Simulation summary

InSbSTe2, isolated sheet | LAK (remark: doubtful) | CBM depth below vacuum 5.02 eV
BiSbSe3, isolated sheet, both in-plane lattice constants changed by +2.4% | GGA-PBEsol | CBM depth below vacuum 5.37 eV
cubic HfZr in Pm-3m | PET-OMat-S (machine-learned potential) (remark: without LO-TO splitting) | highest optical phonon frequency at Γ 149 cm^-1
hexagonal HgZnS2 in P63mc, strained +2.25% in shear between [1-100] and [0001] | GGA-PBEsol | conduction-band effective mass 0.06 mₑ
Ge2SeTe, isolated sheet, uniaxial strain of +2% in the sheet plane, transverse to the shortest primitive vector, no Poisson relaxation | PBE0@PBE | CBM depth below vacuum 3.08 eV
rhombohedral SnPbSTe in R3m | PET-OMat-S (machine-learned potential) (remark: doubtful: it includes the strain energy of another functional's geometry) | formation energy per atom -0.25 eV/atom
rhombohedral PdAu in R-3m, biaxially strained by -0.5% in the (0001) plane | GGA-PBEsol | computed E_g 0.00 eV
tetragonal Pb3STe2 in I4/mmm, biaxially strained by +1.6% in the (001) plane | GGA-PBE (remark: doubtful) | orientationally averaged effective hole mass (harmonic average) 0.169 mₑ